m-hafnia, N-for-O substitution, q = +4, 3-coordinate O site, point group C1
functional: RPBE at r2SCAN's lattice
average N–O bond length over 2 bonds to the defect N: 1.374 Å

bixbyite In2O3 (Ia-3), N on O's site next to a vacancy of In, charge +4, C1 symmetry
functional: r2SCAN
remark: further local modes may be missing
average N–O bond length over 2 bonds to the defect N: 1.234 Å
net integrated spin magnetization: 0 μ_B